Calculations on an interstitial Na atom (Na<sub>i</sub>) in rhombohedral Mg<sub>2</sub>TeSe [R3m] with r2SCAN+rVV10 (remark: may include the filling of a band) yield an E<sub>b</sub> of one added Na atom of -1.00 eV and an intercalation voltage for one added Na atom of -1.00 V. With r2SCAN, we obtain for interstitial Na in SiO2 [I-42d] (remark: may include the filling of a band) an E<sub>b</sub> of one added Na atom of -1.48 eV and an intercalation voltage for one added Na atom of -1.48 V.